Computed values

Calculations on Ti-on-Mo substitution at the tetragonal-MoSi2(110)/3C-SiC(111) coincidence interface, Si-terminated on the SiC side (optimal segregation site, A = 0.71 nm² per solute, coincidence lattice of 4:9 surface meshes, azimuthal rotation 0.1°, SiC strained by -2% and -2.3%) with r2SCAN (remark: an idealized interface, with no sites tried inside the SiC) yield a shortest Ti-Si distance from the solute of 2.63 Å, a shortest Ti-C distance from the solute of 2.64 Å, a shortest Ti-Mo distance from the solute of 3.32 Å, a Bader charge of the Ti solute of 1.27 e, a Hirshfeld magnetic moment of the Ti solute of 0.00 μB and a Voronoi volume of the Ti solute of 14.6 Å³.